Calculated properties

PET-MAD-S 1.6 (machine-learned potential) predicts that InGaTlSb$_{3}$ [Imm2] has a bulk modulus of 43 GPa.